Computed values

cleavage of the Si–N bond of the silicon nitride cluster model Si(OH)₃-NHSiH₃ by H₂SO₄ in aqueous solution, extra explicit H2O: 3, etchant: 1 mol/L, preassociated, mechanism: associative; ωB97M-V/C-PCM//B3LYP-D4 (remark: this method missed its lab check; the change with temperature is unreliable; ωB97M-V's Si-N barriers are far below those from measured etch rates); log10 of the Eyring rate per bond in s⁻¹ (80 °C, 1 mol/L of preassociated etchant) 7.7; log10 of the Eyring rate per bond in s⁻¹ (160 °C, 1 mol/L of preassociated etchant) 6.6
aqueous Hf(OH)₃-OHf(OH)₃ + OH⁻ reaction (Hf–O cleavage, HfO₂ cluster model), 2 additional explicit water molecules, 1 M etchant, hydrolysis; LC-ωPBE-D3(BJ)/SMD//B3LYP-D4 (remark: this method missed its lab check; the change with temperature is unreliable; the metal has fewer neighbors than in many solids, so may react far more easily than its film; the metal may hold too few waters; ωB97M-V's barriers on metals are below measured ones; forms with a further bridge, which can be much lower, were left out); log10 of the Eyring rate per bond in s⁻¹ (80 °C, 1 mol/L of etchant) 4.2
reaction of HF(aq) with the low-k SiOCH model cluster Si(OSiH₃)(OH)₂-CH₃ that cleaves the Si–C bond, extra explicit waters: 3, etchant: 1 M, mechanism: associative; LC-ωPBE-D3(BJ)/SMD//B3LYP-D4 (remark: this method missed its lab check; the change with temperature is unreliable); log10 of the Eyring rate per bond in s⁻¹ (80 °C, 1 mol/L of etchant) -12.9
HF-induced splitting of SiF₃-OSiF₃ (SiO₂ model cluster) at its Si–O bond under aqueous conditions, extra explicit waters: 3, etchant: 1 M, mechanism: associative; PBE0-D3(BJ)/SMD//B3LYP-D4 (remark: this method missed its lab check; the change with temperature is unreliable); log10 of the Eyring rate per bond in s⁻¹ (80 °C, 1 mol/L of etchant) 6.8
Si–N bond scission by NH₄⁺/HF₂⁻ in water for the Si(OH)₃-N(SiH₃)₂ cluster model of silicon nitride, extra explicit H2O: 3, etchant: 1 mol/L, preassociated, mechanism: associative; ωB97M-V/C-PCM//B3LYP-D4 (remark: this method missed its lab check; the change with temperature is unreliable; ωB97M-V's Si-N barriers are far below those from measured etch rates); log10 of the Eyring rate per bond in s⁻¹ (80 °C, 1 mol/L of preassociated etchant) 1.5
the aqueous cleavage of the Si-N bond of Si(NHSiH3)2(OH)-NHSiH3 (a cluster model of silicon nitride) by water (helped by NH3), 3 further explicit waters, etchant at 1 mol/L, associative path; PBE0-D3(BJ)/SMD//B3LYP-D4 (remark: this method missed its lab check; the change with temperature is unreliable; ωB97M-V's Si-N barriers are far below those from measured etch rates); log10 of the Eyring rate per bond in s⁻¹ (80 °C, 1 mol/L of etchant) 1.2
Si–O bond cleavage in Si(OH)₃-OSiF₃ (a cluster model of SiO₂) by HF together with H₃O⁺ in aqueous solution, extra explicit H2O: 3, etchant: 1 mol/L, preassociated, mechanism: associative; PBE0-D3(BJ)/SMD//B3LYP-D4 (remark: this method missed its lab check; the change with temperature is unreliable); log10 of the Eyring rate per bond in s⁻¹ (80 °C, 1 mol/L of preassociated etchant) 3.7
H₃O⁺-promoted hydrolysis of the Si–O bond in the Ti silicate model cluster Si(OH)₃-OTi(OH)₃ in water, extra explicit waters: 3, etchant: 1 M, mechanism: associative; ωB97M-V/C-PCM//B3LYP-D4 (remark: this method missed its lab check; the change with temperature is unreliable; the metal has fewer neighbors than in many solids, so may react far more easily than its film; the metal may hold too few waters; forms with a further bridge, which can be much lower, were left out); log10 of the Eyring rate per bond in s⁻¹ (80 °C, 1 mol/L of etchant) 0.1; log10 of the Eyring rate per bond in s⁻¹ (160 °C, 1 mol/L of etchant) 0.3
aqueous reaction Si(OH)₃-NH₂ + HF + CH3COOH (Si–N cleavage, silicon nitride cluster model), extra explicit H2O: 3, etchant: 1 mol/L, preassociated, mechanism: associative; ωB97M-V/C-PCM//B3LYP-D4 (remark: this method missed its lab check; the change with temperature is unreliable; ωB97M-V's Si-N barriers are far below those from measured etch rates); log10 of the Eyring rate per bond in s⁻¹ (80 °C, 1 mol/L of preassociated etchant) 10.6
Ge-O scission by HF (aqueous, Ge cluster model Ge(GeH₃)₃-OH), 3 additional explicit water molecules, 1 M etchant, direct pathway without adduct formation; ωB97M-V/C-PCM//B3LYP-D4 (remark: this method missed its lab check; the change with temperature is unreliable); log10 of the Eyring rate per bond in s⁻¹ (80 °C, 1 mol/L of etchant) -1.2
aqueous Ga(OH)₂(H₂O)-PH₂ + OH⁻ reaction (Ga–P cleavage, GaP cluster model), 6 additional explicit water molecules, 1 M etchant, hydrolysis; PBE0-D3(BJ)/SMD//B3LYP-D4 (remark: this method missed its lab check; the change with temperature is unreliable; the metal has fewer neighbors than in many solids, so may react far more easily than its film; the metal may hold too few waters; ωB97M-V's barriers on metals are below measured ones); log10 of the Eyring rate per bond in s⁻¹ (80 °C, 1 mol/L of etchant) 0.5
Si-Si bond cleavage in Si(OH)₃-SiH₃ (a cluster model of silicon) by HCl in aqueous solution, 3 extra explicit H2O, [preassociated etchant] = 1 M, direct route, no adduct; DLPNO-CCSD(T)/CBS//B3LYP-D4 plus ωB97M-V/SMD solvation (remark: this method missed its lab check; the change with temperature is unreliable); log10 of the Eyring rate per bond in s⁻¹ (80 °C, 1 mol/L of preassociated etchant) -7.6
aqueous cleavage of the Sn-O bond of Sn(OH)3-OSn(OH)2CH3 (a cluster model of a tin-oxo resist) by acid hydrolysis with H3O⁺, 3 additional explicit water molecules, 1 M etchant, hydrolysis; r²SCAN-D4/SMD//B3LYP-D4 (remark: this method missed its lab check; the change with temperature is unreliable; the metal has fewer neighbors than in many solids, so may react far more easily than its film; the metal may hold too few waters; ωB97M-V's barriers on metals are below measured ones; forms with a further bridge, which can be much lower, were left out); log10 of the Eyring rate per bond in s⁻¹ (80 °C, 1 mol/L of etchant) 3.6; log10 of the Eyring rate per bond in s⁻¹ (160 °C, 1 mol/L of etchant) 5.3
HF-induced splitting of Sn(OH)₂F-OSn(OH)₃ (SnO₂ model cluster) at its Sn–O bond under aqueous conditions, microsolvated by 3 extra waters, 1 mol/L etchant, metal binds the entering ligand first; r²SCAN-D4/SMD//B3LYP-D4 (remark: this method missed its lab check; the change with temperature is unreliable; rough, as its top isn't a saddle; the metal has fewer neighbors than in many solids, so may react far more easily than its film; the metal may hold too few waters; ωB97M-V's barriers on metals are below measured ones; forms with a further bridge, which can be much lower, were left out); log10 of the Eyring rate per bond in s⁻¹ (80 °C, 1 mol/L of etchant) 4.4
Si-H bond cleavage in Si(GeH₃)(SiH₃)₂-H (SiGe cluster model) by aqueous HF₂⁻, 3 additional explicit water molecules, 1 M etchant, direct pathway without adduct formation; r²SCAN-D4/SMD//B3LYP-D4 (remark: this method missed its lab check; the change with temperature is unreliable); log10 of the Eyring rate per bond in s⁻¹ (80 °C, 1 mol/L of etchant) -0.6
aqueous Hf(OH)₃-OHf(OH)₃ + HF₂⁻ reaction (Hf–O cleavage, HfO₂ cluster model), microsolvated by 3 extra waters, 1 mol/L etchant, metal binds the entering ligand first; ωB97M-V/C-PCM//B3LYP-D4 (remark: this method missed its lab check; the change with temperature is unreliable; the metal has fewer neighbors than in many solids, so may react far more easily than its film; the metal may hold too few waters; ωB97M-V's barriers on metals are below measured ones; forms with a further bridge, which can be much lower, were left out); log10 of the Eyring rate per bond in s⁻¹ (80 °C, 1 mol/L of etchant) 5.0